DFT results

- In2AlNAs2 (space group P3m1): HSE06 density of states within about 0.2 eV of the Fermi level 0.077 states/eV per atom, shear modulus (Hill average) 34.26 GPa, Young's modulus (Hill average) 89.70 GPa, elastic constant C11 124.8 GPa, elastic constant C12 56.01 GPa, elastic constant C13 46.29 GPa